Calculated properties

With r²SCAN molecular dynamics, we obtain for the recoil ejection of HfCl from the surface of monoclinic-phase HfO$_2$ (-111), bare, then loaded with HCl at 0.8 per square nanometre (one trajectory at a recoil energy of 22.91 eV, collective outward-normal kick to HfCl including bridging ligands, 6 Hf-O and 2 Cl-Hf surface bonds, Hf 1.82 Å below the highest atom, 1.31 nm² cell, 0 K, departing species defined as the kicked atoms and any ligands hanging on them, excluding any that split off) a magnetic moment within the departing fragment's atomic spheres (at 112.3 fs) of 0.00 μB, a magnetic moment within the departing fragment's atomic spheres (at 136.3 fs) of 0.00 μB, a magnetic moment within the departing fragment's atomic spheres (at 161.8 fs) of 0.00 μB, a magnetic moment within the departing fragment's atomic spheres (at 193.3 fs) of 0.00 μB, a magnetic moment within the departing fragment's atomic spheres (at 232.3 fs) of 0.00 μB and a magnetic moment within the departing fragment's atomic spheres (at 269.8 fs) of 0.00 μB.

With r²SCAN molecular dynamics, we obtain for the recoil ejection of SiF from the surface of rearranged amorphous SiO$_2$ with F (SiF given 23.14 eV along the outward surface normal as one unit, bound by 3 Si-O bonds, Si 1.22 Å beneath the top atom, 1.45 nm² cell, T = 0 K, one MD run, leaving fragment counted as the kicked atoms and any ligands that stayed on them, without those that detached) (remark: a learned potential made the glass) a magnetic moment within the departing fragment's atomic spheres (at 72.21 fs) of 0.34 μB, a magnetic moment within the departing fragment's atomic spheres (at 102.9 fs) of 0.24 μB and a magnetic moment within the departing fragment's atomic spheres (at 136.59 fs) of 0.37 μB.